At the PET-OMat-S (machine-learned potential) level, ZrNb₂N₃ (Immm, no. 71) (+2.4% (100) biaxial strain) shows a volume of 11.7 Å³ per atom.
According to optB88-vdW, Pb₂SSe (R3̄m, no. 166) has a volume of 29.1 Å³ per atom.